{"formula": "clean Mo(110) compared with amorphous Al2O3 with an OH density of 7.2 nm⁻²", "case": "initial uptake of trimethylindium with no inhibitor, gas-phase precursor at a pressure of 10 Pa", "xc": "transition-state theory on optB88-vdW//r2SCAN+rVV10 (no better than guessing on published processes)", "remark": "r2SCAN+rVV10 missed its lab check on sticking probabilities; first steps on ideal surfaces, not a film's selectivity; one patch of a glass that a learned potential made; the slab has a lower form; this approach missed its lab check on selectivity; uptake on Mo(110) may be too high", "log10 of the uptake rate ratio of Mo(110) to Al2O3 at 150 °C": 0.0, "log10 of the uptake rate ratio of Mo(110) to Al2O3 at 250 °C": 0.0, "log10 of the uptake rate ratio of Mo(110) to Al2O3 at 350 °C": 0.0}